Computed values

crystal & space group & system & experimental value & theory & remark & result \\
\hline
cubic perovskite barium germanate & Pm$\bar{3}$m, no. 221 & - & - & PBE+D3(BJ) & doubtful: it includes the strain energy of another functional's geometry & heat of formation -2.17 eV per atom \\
VNbS$_{2}$Se$_{2}$ & P3m1, no. 156 & at 1.5 GPa & - & r2SCAN+rVV10 & - & calculated band-gap energy 0.00 eV \\
Al$_{2}$Rb$_{2}$SO$_{3}$ & R$\bar{3}$m, no. 166 & - & - & SevenNet-0 (machine-learned potential) & - & elastic stiffness coefficient c$_{44}$ 19.16 GPa; Poisson's ratio ν$_{H}$ in the Hill approximation 0.306; speed of sound (longitudinal, polycrystalline) 5.702 km/s; transverse wave speed c$_{T}$ in a polycrystalline solid 3.016 km/s; elastic Debye temperature θ$_{D}$ 367.1 K \\
β-iron monoboride & Pnma, no. 62 & -1.2% biaxial strain in the (100) plane & - & MACE-MPA-0 (machine-learned potential) & - & strain energy 3.653 meV/atom; direction-averaged in-plane stress σ$_{ip}$ (positive for tension) -6.357 GPa \\
InAu3O2 & Pmma & +2.25% uniaxial strain along [001] & - & r2SCAN & - & DOS near E$_{F}$ (about ±0.4 eV) 0.156 states/eV per atom; strain energy 0.316 meV/atom; σ (uniaxial, tension positive) 0.308 GPa \\
CoNi2RhAl4 & P4/mmm & - & - & PBEsol & - & volume 12.0 Å^3/atom \\
ZrW$_{2}$Mo intermetallic & P2/m, no. 10 & - & - & RPBE & - & transverse wave speed c$_{T}$ in a polycrystalline solid 2.401 km/s; elastic Debye temperature θ$_{D}$ 309.2 K \\
ZrTi3Si4 & Pm & +1.5% biaxial strain in the (001) plane & - & PET-OMat-S (machine-learned potential) & - & strain energy 5.731 meV/atom; direction-averaged in-plane stress σ$_{ip}$ (positive for tension) 3.813 GPa \\
zirconium cobalt iridium antimonide Zr$_{4}$CoIr$_{3}$Sb$_{4}$ & P$\bar{4}$3m, no. 215 & - & - & MACE-MPA-0 (machine-learned potential) & - & Voigt–Reuss–Hill shear modulus 67.39 GPa; Young's modulus E in the Hill approximation 177.5 GPa; elastic stiffness coefficient c$_{11}$ 262.7 GPa; elastic stiffness coefficient c$_{12}$ 111.1 GPa; elastic stiffness coefficient c$_{44}$ 62.32 GPa; Poisson's ratio ν$_{H}$ in the Hill approximation 0.317 \\
magnesium tin oxide MgSn$_{3}$O$_{4}$ & P4mm, no. 99 & - & - & LDA & - & heat of formation -1.75 eV per atom \\
manganese cobalt boride MnCoB$_{2}$ & Pmn2$_{1}$, no. 31 & - & - & MACE-MPA-0 (machine-learned potential) & - & volume 7.7 Å^3/atom \\
FeCo3 & Cmmm & -1.2% biaxial strain in the (001) plane & - & PBEsol & - & volume 10.5 Å^3/atom \\
SiC & P63mc & - & SiC (α, P63mc): electron mass = 0.6 m_e (averaged effective mass) & GFN1-xTB (tight binding) & - & conduction-band effective mass 0.58 m₀ \\
cesium tin cadmium iodide Cs$_{2}$SnCdI$_{6}$ & P4/m, no. 83 & - & - & HSE06@PBE & - & calculated band-gap energy 1.16 eV \\
w-indium(III) nitride & - & - & band gap = 0.7 eV (wurtzite, 298 K, approximate) & HSE03 & - & calculated lowest direct bandgap 0.388 eV \\
ordered NaBr$_{0.75}$Cl$_{0.25}$ & Pm$\bar{3}$m, no. 221 & - & - & HSE06@PBE & - & calculated lowest direct bandgap 5.562 eV \\
α-gallium orthophosphate & - & +1.2% biaxial strain in the (0001) plane & - & PET-OMat-S+D3(BJ) (machine-learned potential) & - & strain energy 0.823 meV/atom; direction-averaged in-plane stress σ$_{ip}$ (positive for tension) 0.828 GPa \\
BaPbZrSnO6 & Pmmm & - & - & MACE-MPA-0 (machine-learned potential) & without LO-TO splitting & top zone-centre optical mode 716 cm⁻¹ \\
WSnS4 & P-6m2 & - & - & PBE & doubtful: it includes the strain energy of another functional's geometry & heat of formation -0.32 eV per atom \\
Mg2SnSiN4 & I-4 & -3% biaxial strain in the (001) plane & - & PBEsol & - & lattice parameter along the a axis 4.570 Å; lattice parameter c 9.147 Å; volumetric mass density 4.372 g/cm^3; mean nearest-neighbour distance 1.873 Å; minimum distance from N to its nearest neighbors 1.760 Å; maximum first-shell N–neighbour separation r$_{max}$ 1.760 Å \\
ordered AlP$_{0.125}$As$_{0.75}$Sb$_{0.125}$ & Pmm2, no. 25 & - & - & PBE+D3(BJ) & - & calculated band-gap energy 0.97 eV \\
ordered GaP$_{0.25}$As$_{0.75}$ & Pc, no. 7 & +3% biaxial strain in the (010) plane & - & GFN1-xTB (tight binding) & - & strain energy 15.11 meV/atom; direction-averaged in-plane stress σ$_{ip}$ (positive for tension) 3.312 GPa \\
B$_{2}$NAs & P$\bar{6}$m2, no. 187 & - & - & r2SCAN+rVV10 & - & directionally averaged hole effective mass (harmonic mean) 0.114 m₀ \\
ordered Sc$_{0.125}$Ga$_{0.5}$Al$_{0.375}$N & Pm, no. 6 & -3% uniaxial strain along [100] & - & PET-OMat-S (machine-learned potential) & - & volume 11.5 Å^3/atom \\